a (110)-oriented HfMgPdPt surface [F-43m] (9.1 Å film) was studied in PET-OMat-S (machine-learned potential), where its γ_surf equals 1.27 J/m².
Within optPBE-vdW, the (010) surface of Ti4TaMn [C2/m] (8.9 Å film) (remark: doubtful: it includes the strain energy of another functional's geometry) is found to have a γ_surf of 2.05 J/m².
Within PET-OMAD-S (machine-learned potential), the (110) surface of WRh8 [I4/mmm] (11.4 Å film) is found to have a γ_surf of 2.39 J/m².
a (001)-oriented Ag5AuY6 surface [P2/m] (15.2 Å film) was studied in r2SCAN, where its γ_surf equals 1.11 J/m².
Within HSE06, the (100) surface of SrScPd2Al [I-4m2] (4.3 Å film) (remark: doubtful: it includes the strain energy of another functional's geometry) is found to have a γ_surf of 1.00 J/m².
Within HSE12, a (100)-oriented HNSr surface [I4mm] (9.4 Å film) (remark: doubtful: it includes the strain energy of another functional's geometry) is found to have a γ_surf of 0.84 J/m².
Within HSE06, the (11-20) surface of CsRbZn2P2 [P-3m1] (4.1 Å film) is found to have a γ_surf of 0.30 J/m².
Within vdW-DF-cx, a (010)-oriented CN2Nb3 surface [P2_1] (15.6 Å film) (remark: doubtful: it includes the strain energy of another functional's geometry) is found to have a γ_surf of 2.93 J/m².